crystal, symmetry, system, method, remark, result, experiment
MnAu4O4, No. 121, uniaxial strain ε = +0.75% along [001], PBE, -, calculated band gap 0.0 eV, -
Ag2Co2MnMg, No. 11, uniaxial strain ε = -2.25% along [001], PBEsol, -, volume 14 Å³ per atom, -
SnTiSr2O6, No. 225, uniaxial strain ε = -0.8% along [110], PET-OMat-S (machine-learned potential), -, volume 13 Å³ per atom, -
MoTaTi2Si4, No. 25, (001)-plane biaxial strain: -1.5%, LDA, -, density of states within about 0.2 eV of the Fermi level 0.476 states/eV per atom, -
RuHfSr2O6, No. 87, -, PW91, -, density of states within about 0.2 eV of the Fermi level 0.278 states/eV per atom; spin polarisation near the Fermi level -98.63 %; largest spin moment on one atom 1.331 μB, -
MnCuZnAl, P4mm, -, PET-OMat-S (machine-learned potential), -, bulk modulus 117 GPa, -
AlFeBi2O6, No. 146, -, MACE-MPA-0 (machine-learned potential), not the ground state, volume 12 Å³ per atom, -
WCrN2, No. 156, "ordered, space group P3m1, 6% unlike pairs", PBE, -, density 11.80 g/cm³; mean distance to the nearest neighbour 2.096 Å; lattice constant a 2.796 Å; lattice constant c 21.93 Å, -
TaGaLiP3, No. 40, in the LiAlTaP3 lattice, PBEsol, -, density of states within about 0.4 eV of the Fermi level 0.340 states/eV per atom, -
HfZn4SiO8, No. 82, -, r²SCAN, -, calculated band gap 3.0 eV, -
NiCo5HfGe6, No. 35, -, vdW-DF-cx, doubtful: the result may owe much to the strain of another method's geometry, net moment 0.0 μB per atom, -
LaYCl6, No. 174, -, PBE, -, volume 26 Å³ per atom, -
AgInO, No. 12, -, PBE, -, density 6.453 g/cm³; mean distance to the nearest neighbour 2.179 Å; lattice constant a 6.457 Å; lattice constant b 7.285 Å; lattice constant c 10.46 Å; β of the conventional cell 92.34 °, -
InFe2GaO5, C2/c, -, PBE+U, -, largest spin moment on one atom 3.730 μB, -
Ge2Sn9C, P3m1, -, GFN1-xTB (tight binding), -, volume 28 Å³ per atom, -
ordered Si0.375Ge0.625, No. 215, (001)-plane biaxial strain: +0.5%, LDA, -, "energy relative to the unstrained cell 0.519 meV/atom; mean in-plane stress, positive in tension 0.783 GPa", -
Ni6PdCo, No. 123, -, EAM (force field), -, volume 11 Å³ per atom, -
AgAlTe2, No. 113, -, LDA, -, density of states within about 0.2 eV of the Fermi level 0.128 states/eV per atom, -
AlAgSTe, Pmm2, -, PET-OMat-S+D3(BJ) (machine-learned potential), -, lowest optical phonon at the zone centre (negative if imaginary) -65.99 cm⁻¹, -
ZrW3Si8, Amm2, -, r²SCAN, -, volume 15 Å³ per atom, -
In6N5As, No. 8, -, PET-MAD-S 1.6 (machine-learned potential), -, lowest optical phonon at the zone centre (negative if imaginary) 51.02 cm⁻¹, -
ordered In0.5Al0.5N, No. 160, -, MS2, -, calculated smallest direct gap 0.803 eV, "In0.5Al0.5N (alloy, wurtzite, P63mc): optical gap = 2.56 eV (film, sputtered on sapphire, degenerate n-type 10^20-10^21 cm-3, Burstein-Moss shifted)"
ordered CdS0.25Se0.25Te0.5, No. 6, -, PBE, -, volume 32 Å³ per atom, -
Tl2LiBiCl6, P4/mmm, on the lattice of Cs2LiBiCl6, PBE, -, calculated band gap 1.7 eV, -
W2Mo2SeTe7, P3m1, -, HSE06@PBE, -, calculated band gap 0.9 eV, -
ordered YRe2Si0.5Ge0.5C, No. 38, -, PBEsol, -, lattice constant a 7.317 Å; lattice constant b 3.933 Å; lattice constant c 10.80 Å; density 11.19 g/cm³; mean distance to the nearest neighbour 2.195 Å, -
Au3NaSe2, No. 164, -, PBEsol+D3(BJ), -, elastic constant C13 24.21 GPa; elastic constant C33 38.27 GPa; elastic constant C44 19.77 GPa; Poisson's ratio (Hill average) 0.374; longitudinal speed of sound in a polycrystal 2.278 km/s; transverse speed of sound in a polycrystal 1.021 km/s, -
NbWSi2, No. 26, -, PBEsol, -, density of states within about 0.2 eV of the Fermi level 0.693 states/eV per atom, -
TiSiC2, No. 186, -, PBE, -, volume 12 Å³ per atom, -
Al2Ru, No. 139, -, PBEsol, -, energy of formation -0.7 eV per atom, -
K3SI, No. 146, -, GW (G0W0 from PBE), -, calculated smallest direct gap 3.489 eV, -
In2GaN3, I4/mmm, on the lattice of Sc2GaN3, PBE, -, calculated band gap 0.8 eV, -